First-principles data

According to HSE06, the (010) surface plane of silver tin telluride Ag2SnTe3 (space group No. 43) (6.8 Å thick) (remark: doubtful: it includes the strain energy of another functional's geometry) has a surface energy of 0.3 J/m². According to optB88-vdW, the (100) surface plane of barium copper cadmium sulfide Ba2Cu2Cd2S5 (space group No. 12) (6.6 Å thick) has an ionization energy of 3.5 eV.